First-principles data

Within r²SCAN+rVV10, a cubic Rh₂P(110)/tetragonal PbTiO₃(100) junction, fit 2 is found to have a shortest interatomic distance across the interface of 2.16 Å and an interfacial dipole of 0.845 eV.
R-3m NaInSe2(10-14) on Fm-3m CaF2(110) was studied in r²SCAN+rVV10, where its work per unit area to separate the interface into two free surfaces equals 0.640 J m⁻², its shortest interatomic distance across the interface equals 2.24 Å and its interfacial dipole equals 1.30 eV.
an orthorhombic BaSiN₂(010)/orthorhombic Au₂O₃(010) junction was studied in r²SCAN+rVV10, where its work per unit area to separate the interface into two free surfaces equals 1.60 J m⁻², its shortest interatomic distance across the interface equals 2.60 Å and its interfacial dipole equals -5.02 eV.
Ta-ended tungsten carbide-type TaN(101̄2) with a Sb(0001) overlayer was studied in r²SCAN+rVV10, where its reversible work per unit area to separate the interface into two free surfaces equals 2.23 J m⁻², its Young–Dupré contact angle equals 0 deg and its metal–substrate distance equals 1.89 Å.
a cubic TiPtGe(110)/orthorhombic Sr₂SnS₄(100) junction was studied in r²SCAN+rVV10, where its work per unit area to separate the interface into two free surfaces equals 1.44 J m⁻², its shortest interatomic distance across the interface equals 2.23 Å and its interfacial dipole equals 0.874 eV.
Within r²SCAN+rVV10, an orthorhombic MoP₂(010)/tetragonal Ca₄Sb₂O(001) junction is found to have a shortest interatomic distance across the interface of 2.78 Å and an interfacial dipole of 1.24 eV.
Within r²SCAN+rVV10, a cubic SrO(100)/cubic PbS(100) junction is found to have a work per unit area to separate the interface into two free surfaces of 0.560 J m⁻², a shortest interatomic distance across the interface of 2.50 Å and an interfacial dipole of -1.41 eV.
Within r²SCAN, the calcium lanthanum sulfide CaLa₅S₈ in I4̄, tetragonal is found to have a compression modulus of 72 GPa.
the lanthanum indium oxide LaInO in P4/nmm, tetragonal (partner: Al(111)) was studied in r²SCAN+rVV10, where its W_ad on Al(111) (r²SCAN+rVV10) equals 1.91 J m⁻² and its wetting ratio with the aluminum (111) surface calculated using r2SCAN with the rVV10 van der Waals correction equals 0.873.
Within r²SCAN+rVV10 with HSE06 band edges, orthorhombic NiSi(001) deposited on orthorhombic ScAlN₂(010) [wurtzite (10-10)] (remark: this method failed a lab check: a barrier's change between two metals on one substrate) is found to have an E_c − E_F at the interface of 1.87 eV and an E_F − E_v at the interface of 2.34 eV.
a hexagonal MoSe₂(0001)/tetragonal LaCuOSe(100) junction was studied in r²SCAN+rVV10, where its work per unit area to separate the interface into two free surfaces equals 0.448 J m⁻², its shortest interatomic distance across the interface equals 3.24 Å and its interfacial dipole equals 0.444 eV.
a cubic CsAu(110)/cubic Ge(100) junction, fit 4 was studied in r²SCAN+rVV10, where its work per unit area to separate the interface into two free surfaces equals 0.789 J m⁻², its shortest interatomic distance across the interface equals 2.52 Å and its interfacial dipole equals -2.08 eV.